Calculated properties

| Crystal | Symmetry | Functional | Result |
|---|---|---|---|
| CoRhP | Pnma | r2SCAN meta-GGA | plasma frequency 2.88 eV; root mean square (RMS) electron velocity on the Fermi surface 2.56 ×10⁵ m/s; λ × ρ_0 17.9 ×10⁻¹⁶ Ω m²; smallest principal plasma frequency 2.69 eV; highest plasma frequency ω_p in any direction 3.09 eV; figure of merit ρλ along the optimal transport axis 15.2 ×10⁻¹⁶ Ω m² |
| Ba8 In1 Pd1 Pt2 | P2/m, no. 10 | r2SCAN meta-GGA | plasma frequency 1.72 eV; root mean square (RMS) electron velocity on the Fermi surface 3.28 ×10⁵ m/s; λ × ρ_0 56.3 ×10⁻¹⁶ Ω m²; smallest principal plasma frequency 1.48 eV; highest plasma frequency ω_p in any direction 1.89 eV; figure of merit ρλ along the optimal transport axis 48.1 ×10⁻¹⁶ Ω m² |
| Ga1 Sr1 | Cmcm, no. 63 | r2SCAN meta-GGA | plasma frequency 2.97 eV; root mean square (RMS) electron velocity on the Fermi surface 3.67 ×10⁵ m/s; λ × ρ_0 22.1 ×10⁻¹⁶ Ω m²; smallest principal plasma frequency 2.27 eV; highest plasma frequency ω_p in any direction 3.62 eV; figure of merit ρλ along the optimal transport axis 15.1 ×10⁻¹⁶ Ω m² |
| Cr1 Ta1 W4 | P4/mmm, no. 123 | r2SCAN meta-GGA | plasma frequency 6.37 eV; root mean square (RMS) electron velocity on the Fermi surface 7.69 ×10⁵ m/s; λ × ρ_0 9.80 ×10⁻¹⁶ Ω m²; smallest principal plasma frequency 5.94 eV; highest plasma frequency ω_p in any direction 6.58 eV; figure of merit ρλ along the optimal transport axis 9.27 ×10⁻¹⁶ Ω m² |
| Al4 Co1 Zr1 | Pmma, no. 51 | r2SCAN meta-GGA | plasma frequency 3.02 eV; root mean square (RMS) electron velocity on the Fermi surface 2.99 ×10⁵ m/s; λ × ρ_0 17.4 ×10⁻¹⁶ Ω m²; smallest principal plasma frequency 2.14 eV; highest plasma frequency ω_p in any direction 3.64 eV; figure of merit ρλ along the optimal transport axis 12.2 ×10⁻¹⁶ Ω m² |
| Cu1 Hf3 Si3 | C2/m, no. 12 | r2SCAN meta-GGA | plasma frequency 3.08 eV; root mean square (RMS) electron velocity on the Fermi surface 4.24 ×10⁵ m/s; λ × ρ_0 23.1 ×10⁻¹⁶ Ω m²; smallest principal plasma frequency 2.80 eV; highest plasma frequency ω_p in any direction 3.51 eV; figure of merit ρλ along the optimal transport axis 18.7 ×10⁻¹⁶ Ω m² |
| S3 V2 | P-1, no. 2 | r2SCAN meta-GGA | plasma frequency 0.60 eV; root mean square (RMS) electron velocity on the Fermi surface 1.20 ×10⁵ m/s; λ × ρ_0 190 ×10⁻¹⁶ Ω m²; smallest principal plasma frequency 0.35 eV; highest plasma frequency ω_p in any direction 0.85 eV; figure of merit ρλ along the optimal transport axis 101 ×10⁻¹⁶ Ω m² |
| Al7 Ba2 Zn1 | P-4m2, no. 115 | r2SCAN meta-GGA | plasma frequency 3.53 eV; root mean square (RMS) electron velocity on the Fermi surface 6.56 ×10⁵ m/s; λ × ρ_0 28.6 ×10⁻¹⁶ Ω m²; smallest principal plasma frequency 1.79 eV; highest plasma frequency ω_p in any direction 4.14 eV; figure of merit ρλ along the optimal transport axis 21.8 ×10⁻¹⁶ Ω m² |
| Br8 La6 Te1 | R-3, no. 148 | r2SCAN+rVV10 | plasma frequency 2.70 eV; root mean square (RMS) electron velocity on the Fermi surface 4.31 ×10⁵ m/s; λ × ρ_0 30.7 ×10⁻¹⁶ Ω m²; smallest principal plasma frequency 0.23 eV; highest plasma frequency ω_p in any direction 3.31 eV; figure of merit ρλ along the optimal transport axis 20.6 ×10⁻¹⁶ Ω m² |
| Mn4GaSe8 | F-43m | r2SCAN meta-GGA | plasma frequency 2.20 eV; root mean square (RMS) electron velocity on the Fermi surface 4.24 ×10⁵ m/s; λ × ρ_0 47.0 ×10⁻¹⁶ Ω m²; degree of spin polarization of the current 93 % |
| C4 O3 Zr8 | C2/m, no. 12 | r2SCAN meta-GGA | plasma frequency 3.28 eV; root mean square (RMS) electron velocity on the Fermi surface 3.96 ×10⁵ m/s; λ × ρ_0 19.8 ×10⁻¹⁶ Ω m²; smallest principal plasma frequency 2.76 eV; highest plasma frequency ω_p in any direction 3.61 eV; figure of merit ρλ along the optimal transport axis 17.3 ×10⁻¹⁶ Ω m² |
| Eu1 Mn2 P2 | P-3m1, no. 164 | r2SCAN meta-GGA | plasma frequency 1.46 eV; root mean square (RMS) electron velocity on the Fermi surface 2.16 ×10⁵ m/s; λ × ρ_0 55.5 ×10⁻¹⁶ Ω m²; smallest principal plasma frequency 0.40 eV; highest plasma frequency ω_p in any direction 1.76 eV; figure of merit ρλ along the optimal transport axis 38.2 ×10⁻¹⁶ Ω m² |